Computed values

* the first intermediate in the aqueous cleavage of the Si-O bond of SiF3-OSi(OH)3 (a cluster model of SiO2) by water, no further explicit waters, etchant at 1 mol/L, associative path; at this point: adduct: ωB97M-V/SMD//B3LYP-D4 Si-O Wiberg bond order (bond to the leaving group) 0.71, intrinsic atomic orbital charge on the central Si 2.07 e, intrinsic atomic orbital charge on the leaving O -1.03 e
* antipolar orthorhombic (Pbca) Hf0.5Zr0.5O2 with C on 3.12% of the anion sites and compensating vacancies on 3.12% of the O sites, stress-free, one quasi-random Hf16Zr16C2O60 cell: r2SCAN+rVV10 volume per cation site 33.49 Å³
* P21/c HfO2 with 3.12% of the cations replaced by Mg and 3.12% by W, stress-free, one quasi-random Hf30MgWO64 cell: r2SCAN+rVV10 mean Born effective charge of Mg 2.37 e, mean Born effective charge of Hf 5.15 e, mean Born effective charge of W 6.66 e, mean Born effective charge of O -2.55 e
* LaF3 (0001) surface, ligand transfer F* + HBr → Br* + HF, which hands Br to a top La atom (originally bonded to 9 F), 1.33 nm² cell: transition-state theory on HSE06-D3(BJ)//r2SCAN+rVV10 (remark: r2SCAN+rVV10 missed its lab check on barriers; a lower path may exist; the products lie above the transition state) log10 of the rate constant of crossing the barrier in s⁻¹ (from the adsorbed state, 150 °C) 11.1, log10 of the rate constant of crossing the barrier in s⁻¹ (from the adsorbed state, 250 °C) 11.3, log10 of the rate constant of crossing the barrier in s⁻¹ (from the adsorbed state, 350 °C) 11.4
* Ru2Al3 (I4/mmm), Cu diffusing by the vacancy mechanism, on Ru's site, paired with a vacancy of Ru: RPBE on r2SCAN geometries (remark: the same calculation in r2SCAN missed its lab check; an upper bound) activation energy of diffusion at a fixed vacancy concentration 2.75 eV
* gas-phase formation of Ta(CH3O)3Br2 and HBr from Ta(CH3O)2Br3 and CH3OH by protonolysis: transition-state theory with Eckart tunneling on ωB97M-V//ωB97X-D3(BJ) (remark: this method missed its lab check on rates) log10 of the rate constant in cm³ molecule⁻¹ s⁻¹ (100 °C, high-pressure limit) -14.2, log10 of the rate constant in cm³ molecule⁻¹ s⁻¹ (200 °C, high-pressure limit) -14.3, log10 of the rate constant in cm³ molecule⁻¹ s⁻¹ (300 °C, high-pressure limit) -14.3, log10 of the rate constant in cm³ molecule⁻¹ s⁻¹ (400 °C, high-pressure limit) -14.3
* H2(ads) → 2 H(ads) on the Ir(211) surface with a preadsorbed hfac coverage of 2.2 nm⁻², 1.82 nm² cell, hfac: hexafluoroacetylacetonate: harmonic transition-state theory on rev-vdW-DF2 (remark: this method missed its lab check on clean surfaces' barriers; it may split as it lands; the saddle is mainly another motion than the bond's breaking) log10 of the forward rate constant in s⁻¹ (200 °C) 12.5, log10 of the forward rate constant in s⁻¹ (300 °C) 12.5, log10 of the forward rate constant in s⁻¹ (400 °C) 12.6
* w-AlN, Pt substituting for Al (Pt_Al), net spin 1 μB at charge +2 and 2 μB at charge +1: HSE06 transition level above valence band (+2/+1) 0.67 eV, transition level below conduction band (+2/+1) 4.93 eV
* c-BN, La substituting for B (La_B), charge +2: PBEsol (remark: from a small supercell, whose images affect the defect strongly) on-site force constant of La (softest direction) 30.5 eV/Å², on-site force constant of La (intermediate direction) 30.5 eV/Å², on-site force constant of La (stiffest direction) 62.0 eV/Å²
* Ti2N (P42/mnm), interstitial Br atom (Br_i), under 1 bar each of HBr and H2, if no compound forms: r²SCAN (remark: not checked against measurements) log10 of the solubility in Br atoms per host atom (100 °C) -65.3, log10 of the solubility in Br atoms per host atom (400 °C) -38.5, log10 of the solubility in Br atoms per host atom (800 °C) -26.0
* MgZn7Se8 (F-43m), Ag on Mg's site, an ordered alloy: DD-RSH-CAM (remark: a lower state may be missing; this method missed its lab check on levels) zero phonon line (electron capture at charge 0) 2.35 eV, relaxation energy (electron capture at charge 0) 0.20 eV, mean phonon energy (electron capture at charge 0) 24 meV, lower bound on the Huang Rhys factor (electron capture at charge 0) 8.5, classical barrier to nonradiative capture (electron capture at charge 0) 5.68 eV, emission peak if radiative (electron capture at charge 0) 2.15 eV
* amorphous InGaO_x (In/Ga = 2/1), O atom (bonded to 4 In at 2.12 to 2.33 Å), defect-free, quenched sample 8: r²SCAN (remark: such values missed their lab check; a learned potential made the glass) quadrupole coupling C_Q of ¹⁷O 1.91 MHz, field-gradient asymmetry η 0.63